Simulation summary

compound	symmetry	system	method	result
trigonal barium silicide	-	+2.4% strain along the [0001] axis, no transverse cell relaxation	OFR2	density of electronic states g(E) within roughly 0.2 eV on either side of the Fermi level 0.270 states/eV per atom; mean Fermi speed 5.333 10⁵ m/s; stress along the uniaxial loading direction (positive for tension) 1.849 GPa
Ba2LaZrO6	C2/m	-0.8% uniaxial strain along [010]	v2-sregTM	calculated bandgap 0.00 eV
Ni6Au3Zn2Cu	C2/m	-	LDA	net magnetization 0.00 Bohr magnetons per atom
Ca3Se2Te	P-3m1	pressurized to 3 GPa	PET-OMAD-S (machine-learned potential)	average volume per atom 25.6 A^3/atom